Calculated properties

MgSn2Te3 (Fddd) by r2SCAN+rVV10 -> enthalpy of formation -0.49 eV per atom
Hf₂Co₃Si₄ (Pbcn) by DFT-r2SCAN -> calculated band gap including spin-orbit coupling 0.00 eV